transition-state theory on optB88-vdW//r²SCAN+rVV10 gives (cyclopentadienyl)tris(dimethylamido)hafnium adsorbed on a full inhibitor layer of CF3COOH (bound by CF3COOH → C2O2F3* + ½ H2; 6.3 per nm²), less one molecule per cell, on bare (0001) face of ruthenium (1.57 nm² supercell, gas pressure 10 Pa) (remark: not checked against measurements; the adsorbed precursor is ionized, so this holds only at about one per cell; with estimated vibrations) a log10 of the equilibrium fractional coverage by the intact molecule at 250 °C, ignoring reactions of -5.1. r²SCAN+rVV10 gives a free-standing (101) slab of polar orthorhombic (Pca21) HfO$_2$ with 8 cation layers (polar axis c, with 1 × (3 O replaced by 2 N) on each face per 36 Å² cell, faces named by its polarization as cut) (remark: not checked against measurements; the film left that phase as it relaxed, and what it became depends on the search) an interlayer relaxation between cation layers 7 and 8 relative to the bulk (numbered from the positive polar surface) of -18.7 %. optB88-vdW//r²SCAN+rVV10 gives the reaction N-H* + SiMe3(NMe2) → N-SiMe3* + HNMe2 (SiMe3(NMe2) = (dimethylamino)trimethylsilane) on (111)-oriented TiN terminated by a full monolayer of NH instead of the next plane of nitrogen (0.93 nm² surface unit cell) (remark: not checked against measurements) a reaction energy from the separated reactants to the adsorbed products of -0.91 eV, a ΔE$_{rxn}$ (separated reactants → separated products) of -0.37 eV and a desorption energy of the gaseous by-product of 0.54 eV. r²SCAN+rVV10 predicts that the reaction Si-C + HF → Si-F + H-C of one molecule with one Si-C bond in organosilicate glass (SiCOH) with 25% of its bridges as Si-CH$_2$-Si (Si$_{32}$C$_{16}$O$_{48}$H$_{32}$ model) (one typical bond, r = 1.86 Å, θ(Si–C–X) = 107°/110°/115°, nearest neighbors of attacked Si: 2 O and 2 C, of leaving C: 2 H and 2 Si) (remark: the glass is a bond-switching model) has a ZPE correction to the energy of the reactant complex (relative to the isolated molecule and pristine glass) of 0.08 eV, a transition-state ΔZPE with respect to the free molecule and the bare glass of -0.02 eV and a reaction-energy zero-point correction ΔZPE (free gas and pristine glass as reference) of 0.13 eV. LAK + Landauer transport predicts that the (312) twin boundary in θ-CuAl2 (remark: the same calculation in r2SCAN missed its lab check on pure metals' clean boundaries; may include another fault beside the boundary) has a specific resistance (resistance × area) of 0.797 fΩ m², an average electron reflection coefficient of 42.8 % and a Landauer conductance per unit area of 0.5372 ×10¹⁵ S/m². r2SCAN meta-GGA gives an O atom (bonded to 2 In and 2 Zn; to 3 In and 2 Zn without the defect; 3.99 Å from the defect) at interstitial H (charge +1; as a hydroxyl; nearest metals Zn at 2.4 Å, Zn at 2.4 Å, Zn at 2.4 Å, In at 2.5 Å and In at 2.7 Å) in amorphous In-Zn oxide (In:Zn = 1:3) (remark: not checked against measurements; a learned potential made the glass; without the cell's charged background, about 0.2 eV higher per unit of positive charge; with the core hole its sign may differ) an initial-state O 1s binding energy relative to the average for oxygen in the defect-free film of 0.24 eV and an initial-state O 1s core-level shift (CLS) from the same atom's binding energy in the pristine structure of 0.09 eV. optB88-vdW//rev-vdW-DF2 predicts that the reaction Mo(N(CH3)2)4(g) → Mo(s) + 4 CH3NCH2(g) + 2 H2(g) (remark: this method missed its lab check, putting depositions too far uphill) has a reaction energy (electronic) of 3.36 eV, a reaction free energy at 200 °C with each gas at 1 bar of -0.82 eV, a reaction free energy at 300 °C with each gas at 1 bar of -1.55 eV and a reaction free energy at 400 °C with each gas at 1 bar of -2.29 eV. rev-vdW-DF2 on r²SCAN+rVV10 geometries gives the reaction Si-H + HF → Si-F + H2 of one molecule with one Si-H bond in a-SiCN:H with 21 at.% H (modeled as Si$_{46}$N$_{32}$C$_{26}$H$_{28}$) (bond with the minimum transition-state energy among those sampled) (remark: barely checked against measurements; the glass is a bond-switching model; this glass's gap and easiest reactions may be those of defects; probably about 0.2 eV too low, to judge by coupled cluster on molecules; a higher saddle may lie on the way) an activation barrier ΔE‡ referenced to the molecule's most stable precursor state at the bond of 0.63 eV. r2SCAN meta-GGA gives an O atom (neighbours Ga at 1.88 Å (which has 4 O), In at 2.10 Å (4 O), In at 2.12 Å (5 O); 2.56 Å from the defect) at an O vacancy (charge +2; the missing O was bonded to 3 In; nearest metals In at 2.6 Å, In at 2.6 Å, In at 2.7 Å, In at 3.1 Å and In at 3.5 Å) in amorphous mixed oxide of indium, gallium and zinc in the atomic proportions 3:1:1 (remark: not checked against measurements; a learned potential made the glass; without the cell's charged background, about 0.2 eV higher per unit of positive charge; with the core hole its sign may differ) an initial-state O 1s binding energy relative to the average for oxygen in the defect-free film of 0.76 eV and an initial-state O 1s core-level shift (CLS) from the same atom's binding energy in the pristine structure of 0.70 eV. HSE06 ΔSCF on r²SCAN+rVV10 geometries predicts that a Cl atom (bonded to H, and to Si of the surface) of intact adsorbed HCl on pristine β-Si$_3$N$_4$(0001) (at a coverage of 0.67/nm²) (remark: not checked against measurements; the surface is metastable, as it has a lower form; at best metastable, as a reacted form is lower) has a Cl 2p3/2 binding energy minus that of Cl bonded to H in gaseous HCl of 0.39 eV. DFT (PBEsol) predicts that randomly placed H atoms on C sites in WC (P$\bar{6}$m2, no. 187) (concentration 12% on the carbon sublattice, 5.9 per 100 sites overall) has a r.m.s. atomic displacement √⟨u²⟩ relative to the lattice sites of 0.11 Å and a largest principal strain against the perfect crystal at equal volume (in any cell, uncertain by up to 2 points) of 0.6 %. scalar-relativistic LDA gives the Cs–Hf pair (neutral atoms, isolated) (most stable electronic state found, E = 0 for the dissociated atoms) (remark: not checked against measurements) an interaction energy ΔE$_{int}$ at 0.4 Å of 8430.9 eV, an interaction energy ΔE$_{int}$ at 0.45 Å of 5810.9 eV, an interaction energy ΔE$_{int}$ at 0.5 Å of 4140.6 eV, an interaction energy ΔE$_{int}$ at 0.6 Å of 2258.4 eV, an interaction energy ΔE$_{int}$ at 0.7 Å of 1288.3 eV and an interaction energy ΔE$_{int}$ at 0.8 Å of 762.8 eV. r2SCAN meta-GGA gives Al_In near the a-HfO$_2$/a-In$_3$GaZn$_2$O$_8$ interface (a-In$_3$GaZn$_2$O$_8$ side of interface 1, d = 3.3 Å) (remark: one site in one model; shallow levels aren't counted) a stable charge state across the a-In$_3$GaZn$_2$O$_8$ band gap of 0.00 e. RPBE//rev-vdW-DF2 predicts that a layer of H adatoms on the Si-terminated C49-TiSi$_2$(021) surface (a < c < b setting) (1.36 nm² surface supercell) (remark: not checked against measurements; lies above a mixture of thinner and denser layers in rev-vdW-DF2) has a mean formation energy per adsorbate at 7.4 per nm², against H$_2$(g) of -0.11 eV. PBE0-D3(BJ)//ωB97X-D3(BJ) predicts that the gas-phase dissociative ionization e⁻ + LaO(OH) → La(OH) + O⁺ + 2 e⁻ (remark: not checked against measurements) has a 0 K thermochemical limit for the reaction of 20.90 eV. rev-vdW-DF2 on r²SCAN+rVV10 geometries gives one Mn atom on free-standing pristine monolayer InSe (remark: the same calculation in r2SCAN+rVV10 missed its lab check) an E$_b$ at the lowest-energy site, relative to the free atom (positive = bound) of 1.56 eV.